compound	space group	theory	remark	result
orthorhombic AlPt$_3$Mg$_2$	Cmmm	r2SCAN meta-GGA	metallic, and in good metals electrons carry most of the heat	ratio of bulk modulus to shear modulus 1.99; longitudinal sound velocity 4.62 km s⁻¹; transverse sound velocity 2.53 km s⁻¹; mean sound speed 2.82 km s⁻¹; θ$_{Debye}$ 340 K; theoretical minimum κ$_L$ 0.88 W/(m K)
orthorhombic Al$_3$Au$_8$Cu$_2$	Cmmm	r2SCAN meta-GGA	-	interband contribution to ε$_2$ at 3 eV 5.9; interband contribution to ε$_2$ at 5 eV 4.2